Computed values

According to PBEsol on rescaled r²SCAN geometries, an extra F atom in amorphous WSi2 (mean over cells, without zero-point energy) (remark: not checked against measurements; a cell of the glass isn't fully settled; a most stable site has a host atom moved to another place, and a lower one may have been missed; a learned potential made the glass) has an energy of solution per solute atom at the most favorable site with respect to gas-phase F2 of -2.37 eV.
At the PBEsol on rescaled r²SCAN geometries level, an extra N atom in amorphous Ta4N5 (in one cell, at the most stable site, with nearby atoms Ta 1.98, Ta 2.04, Ta 2.26, Ta 2.27, Ta 2.33 Å away, without zero-point energy) (remark: not checked against measurements; a learned potential made the glass) shows an energy of solution per solute atom at the most favorable site with respect to gas-phase N2 of -2.01 eV.
At the r2SCAN level, one oxygen atom introduced into the amorphous Ta50Si20N30 structure (energetically most favourable site in one cell, with tantalum neighbours 2.04, 2.13, 2.22 and 2.43 Å away, ZPVE omitted) (remark: not checked against measurements; the glass itself settled at a site, which makes this unsure; a learned potential made the glass) shows an incorporation energy per atom at the most stable site (triplet O2 gas reference) of -3.26 eV.
According to PBEsol on rescaled r²SCAN geometries, an extra H atom in amorphous Ta50N32O18 (mean over cells, without zero-point energy) (remark: not checked against measurements; a learned potential made the glass) has an energy of solution per solute atom at the most favorable site with respect to gas-phase H2 of -0.65 eV.
According to PBEsol on rescaled r²SCAN geometries, one oxygen atom introduced into the amorphous Ta4N5 structure (single cell, lowest-energy site, Ta neighbors at 1.97, 2.15 and 2.20 Å, no ZPE) (remark: not checked against measurements; a most stable site has a host atom moved to another place, and a lower one may have been missed; a learned potential made the glass) has an incorporation energy per atom at the most stable site (triplet O2 gas reference) of -4.38 eV.
According to RPBE on rescaled r²SCAN geometries, one oxygen atom introduced into the amorphous Ru70Ta30 structure (averaged over supercells, no ZPE correction) (remark: not checked against measurements; a most stable site has a host atom moved to another place, and a lower one may have been missed; a learned potential made the glass) has an incorporation energy per atom at the most stable site (triplet O2 gas reference) of -2.11 eV.
According to r2SCAN, an extra N atom in amorphous TaN (in one cell, at the most stable site, with nearby atoms Ta 2.07, Ta 2.08, Ta 2.10, Ta 2.16, Ta 2.23 Å away, without zero-point energy) (remark: not checked against measurements; a learned potential made the glass) has an energy of solution per solute atom at the most favorable site with respect to gas-phase N2 of -2.06 eV.
According to PBEsol on rescaled r²SCAN geometries, one hydrogen atom introduced into the amorphous Ta4N5 structure (single cell, lowest-energy site, Ta neighbors at 2.01, 2.24 and 2.31 Å, no ZPE) (remark: not checked against measurements; a learned potential made the glass) has an energy of solution per solute atom at the most favorable site with respect to gas-phase H2 of -0.39 eV.
According to RPBE on rescaled r²SCAN geometries, an extra H atom in amorphous Ni50Zr50 (in one cell, at the most stable site, with nearby atoms Zr 2.05, Zr 2.09, Zr 2.16, Zr 2.16 Å away, without zero-point energy) (remark: the same calculation in r2SCAN missed its lab check on diffusion barriers; a learned potential made the glass) has an energy of solution per solute atom at the most favorable site with respect to gas-phase H2 of -0.62 eV.
At the PBEsol on rescaled r²SCAN geometries level, one oxygen atom introduced into the amorphous Ti35Al15N50 structure (in one cell, at the most stable site, with nearby atoms Al 1.80, Al 1.89, Al 1.92, Ti 2.23 Å away, without zero-point energy) (remark: not checked against measurements; a learned potential made the glass) shows an incorporation energy per atom at the most stable site (triplet O2 gas reference) of -5.17 eV.
At the r2SCAN level, an extra N atom in amorphous Ru50Ta50 (in one cell, at the most stable site, with nearby atoms Ta 2.09, Ta 2.12, Ta 2.13, Ta 2.15, Ru 2.16, Ru 2.40 Å away, without zero-point energy) (remark: not checked against measurements; a learned potential made the glass) shows an energy of solution per solute atom at the most favorable site with respect to gas-phase N2 of -1.99 eV.
At the r2SCAN level, one oxygen atom introduced into the amorphous Mo2C structure (in one cell, at the most stable site, with nearby atoms Mo 2.06, Mo 2.08, Mo 2.16, Mo 2.21, Mo 2.37 Å away, without zero-point energy) (remark: not checked against measurements; a learned potential made the glass) shows an incorporation energy per atom at the most stable site (triplet O2 gas reference) of -2.55 eV.
According to r2SCAN, one hydrogen atom introduced into the amorphous Ru50Ta50 structure (energetically most favourable site in one cell, with tantalum neighbours 1.95, 1.98, 1.99 and 2.03 Å away, ZPVE omitted) (remark: this method missed its lab check on diffusion barriers; a learned potential made the glass) has an energy of solution per solute atom at the most favorable site with respect to gas-phase H2 of -0.23 eV.
At the PBEsol on rescaled r²SCAN geometries level, an extra O atom in amorphous Ru50Ta50 (in one cell, at the most stable site, with nearby atoms Ta 2.07, Ta 2.11, Ta 2.12, Ta 2.27, Ta 2.29 Å away, without zero-point energy) (remark: not checked against measurements; a learned potential made the glass) shows an incorporation energy per atom at the most stable site (triplet O2 gas reference) of -3.31 eV.
According to RPBE on rescaled r²SCAN geometries, an extra O atom in amorphous Ta50C25N25 (in one cell, at the most stable site, with nearby atoms Ta 2.11, Ta 2.13, Ta 2.14, Ta 2.38 Å away, without zero-point energy) (remark: not checked against measurements; a most stable site has a host atom moved to another place, and a lower one may have been missed; a learned potential made the glass) has an incorporation energy per atom at the most stable site (triplet O2 gas reference) of -3.34 eV.
According to RPBE on rescaled r²SCAN geometries, one carbon atom introduced into the amorphous Ru50Ta50 structure (in one cell, at the most stable site, with nearby atoms Ru 2.11, Ta 2.13, Ru 2.15, Ta 2.15, Ta 2.19, Ta 2.26 Å away, without zero-point energy) (remark: not checked against measurements; a learned potential made the glass) has a solution energy at the most stable site (per atom, from diamond) of -0.74 eV.